| Crystal | Case | Functional | Remark | Result |
|---|---|---|---|---|
| SiO2 on Si(001) (model 2) | mean line of the regular O atoms inside the amorphous SiO2 in a stack | PBEsol on HSE06 geometries | one small model of the interface | site-to-site standard deviation of the initial-state O 1s binding energy shift 0.11 eV |
| a-InGaZnO4 (cooling rate 270 K/ps) | 96 O atoms, defect-free, quenched sample 1 | r2SCAN meta-GGA | not checked against measurements; a learned potential made the glass | standard deviation of per-atom O 1s binding-energy shifts in the initial-state approximation 0.33 eV; most negative O 1s core-level binding-energy shift from the average (initial-state approximation) -0.66 eV; maximum initial-state O 1s binding-energy shift relative to the mean over these atoms 0.82 eV |
| In2O3 with an amorphous structure | 108 O atoms, defect-free, quenched sample 3 | r2SCAN meta-GGA | not checked against measurements; a learned potential made the glass | standard deviation of per-atom O 1s binding-energy shifts in the initial-state approximation 0.33 eV; most negative O 1s core-level binding-energy shift from the average (initial-state approximation) -0.73 eV; maximum initial-state O 1s binding-energy shift relative to the mean over these atoms 0.77 eV |